## GePb2Te3 [P-3m1], at 4 GPa
WC results
calculated lowest direct bandgap: 0.451 eV

## YIr2Al3 [P6/mmm]
MACE-MPA-0 (machine-learned potential) results
volume per atom: 17.4 Å³/atom

## In3BP2Sb2 [Cm]
r2SCAN results
lowest ω_opt(Γ) (< 0 if imaginary): -237.0 cm^-1

## YTeF [P-6m2]
r2SCAN results
remark: without LO-TO splitting
maximum zone-center phonon frequency (no LO-TO splitting): 265 cm^-1